DFT results

r2SCAN+rVV10 run on BaCuO2 (barium cuprate) [No. 152], (10-10) face, film 6.5 angstroms in thickness finished: calculated Eg = 0.6 eV
HSE06 run on Y2RhSn [P21/m], (100) surface, 11.6 Å film finished: calculated Eg = 0.0 eV
HISS run on PtAgO2 [No. 12], (110) face, film 8.8 angstroms in thickness (remark: doubtful: it includes the strain energy of another functional's geometry) finished: surface energy σ = 2.3 J m-2
HSE06 run on low cordierite Mg2Al4Si5O18 finished: calculated largest energy gap near the Fermi level = 6.722 eV, calculated electronic gap between occupied and empty levels = 6.722 eV
HSE03 run on NbPd6Cu [No. 123], neutral palladium vacancy defect (next to 4 Nb and 8 Pd), 32-atom host supercell finished: electronic density of states near the Fermi level (within about 0.4 eV) = 0.514 states/eV per atom
HSE06 run on Hf5CN4 [No. 139], (001) face, film 11.3 angstroms in thickness (remark: doubtful: it includes the strain energy of another functional's geometry) finished: surface energy σ = 1.7 J m-2
PBEsol run on Ca2RuZn3 [No. 166], lanthanum-on-calcium substitution, 1-in-8 replacement finished: a-axis lattice constant = 5.388 Å, c-axis length = 13.07 Å, average distance from the dopant site to its 16 nearest neighbors = 3.204 Å, ΔV/V (per-atom volumes) = 0.616 %
vdW-DF3-opt1 run on TiPtNiZn [I-4m2], Ta substituting for Ti, 1 in 8 (remark: doubtful: it includes the strain energy of another functional's geometry) finished: substitutional energy = 1.1 eV